Calculated properties

We ran r2SCAN on RaSr2Ca (space group P4/mmm) and found that its formation energy is 0.05 eV per atom.
We ran HSE06 on orthorhombic Mg₂O₄Sn (space group Cmmm) and found that its calculated band gap is 4.83 eV.